First-principles data

the HfCl<sub>4</sub> + SiF<sub>4</sub> → HfCl<sub>3</sub>F + SiClF<sub>3</sub> ligand-exchange transition state in the gas phase (singlet path) was studied in ωB97X-D3(BJ), where its breaking Hf–Cl bond length equals 2.51 Å, its Hf–Cl Mayer BO (bond being broken) equals 0.63, its breaking Si–F bond length equals 1.75 Å, its Si–F Mayer BO (bond being broken) equals 0.72, its bond-forming Hf···F distance equals 2.17 Å and its MBO of the forming Hf–F bond equals 0.37.

Within ωB97X-D3(BJ), the product complex of the gas-phase ligand exchange HfCl4 + In(CH3)3 → Hf(CH3)Cl3 + In(CH3)2Cl (singlet) is found to have a r(Hf–Cl) of the scissile bond of 2.56 Å, a Mayer bond order of the Hf–Cl bond broken in the reaction of 0.59, a r(In–C) of the scissile bond of 4.36 Å, a Mayer bond order of the In–C bond broken in the reaction of 0.00, a Hf–C distance (bond formed in the reaction) of 2.17 Å and a bond order (Mayer) of the Hf–C bond formed on going from reactants to products of 1.15.